triclinic Fe₃V₂P₆O₂₄Te in P1 by r2SCAN+U -> maximum sphere-projected spin moment 4.01 μ_B
triclinic BiSbCl₆ in P1 by r2SCAN+rVV10 -> V/N 29.7 Å^3/atom
C20H18N4O15P2V4 in P-1 by r2SCAN+rVV10 -> H–O nearest-neighbor distance 1.00 Å, H–C nearest-neighbor distance 1.08 Å, N–C nearest-neighbor distance 1.33 Å, P–O nearest-neighbor distance 1.51 Å, V–O nearest-neighbor distance 1.59 Å
monoclinic Sc₂ZnAl₂ in C2/m by r²SCAN -> 3d orbital population per Sc atom (occupied states) 1.9, occupied Sc 3d band center relative to the Fermi level -1.41 eV, 3d orbital population per Zn atom (occupied states) 9.9, occupied Zn 3d band center relative to the Fermi level -7.55 eV, 3p orbital population per Al atom (occupied states) 2.8, occupied Al 3p band center relative to the Fermi level -2.41 eV